Crystal	Symmetry	System	Functional	Remark	Change in volume [%]
Ca2TiMnO6	P4/mmm	at 8 GPa	DFT (LDA)	not the ground state	-3.486
CuAlI3Br	Cm	at 1 GPa	PBE+D3(BJ)	-	-4.572
CoAlO3	R-3	at 6 GPa	DFT-PBEsol	-	-2.212
Cd5ZnS5Se	P3m1	at 1 GPa	DFT-PBE	-	-1.803
ZnSiN2	P3m1	at 1.5 GPa	DFT-PBE	-	-0.871
L11 PtCu	R-3m	at 9 GPa	DFT-PBEsol	-	-3.520
K2Na2OI2	I4/mmm	at 2 GPa	DFT-PBEsol	-	-8.784
Bi2STe2	R3m	at 1.5 GPa	PBE+D3(BJ)	-	-3.285
Co3Pd5Ni2	P3m1	at 7.5 GPa	DFT-PBE	-	-3.742
ordered In0.4Ga0.6P	R3m	at 4 GPa	DFT-PBEsol	-	-4.652
Pb6S3Se2Te	P4/mmm	at 2 GPa	DFT-PBEsol	-	-3.366
KLaHf2O6	P4/mmm	at 6 GPa	DFT-PBEsol	-	-3.085